DFT results

We ran DFT-r2SCAN on the Si(Hf)-H(i) complex in hafnium orthosilicate (HfSiO4) (space group No. 141) (in the q = +1 charge state) (remark: such values missed their lab check, which had only other elements) and found that its Hf 4f binding energy shift relative to defect-free bulk in the initial-state approximation (single atom 3.3 Å from the defect centre) is 0.15 eV.
We ran DFT-r2SCAN on the La(Hf)-W(Hf) complex in m-hafnium dioxide (in the q = +1 charge state) (remark: such values missed their lab check, which had only other elements) and found that its Hf 4f binding energy shift relative to defect-free bulk in the initial-state approximation (single atom 3.4 Å from the defect centre) is 0.41 eV, its Hf 4f binding energy shift relative to defect-free bulk in the initial-state approximation (single atom 4.5 Å from the defect centre) is 0.27 eV and its Hf 4f binding energy shift relative to defect-free bulk in the initial-state approximation (single atom 4.7 Å from the defect centre) is 0.05 eV.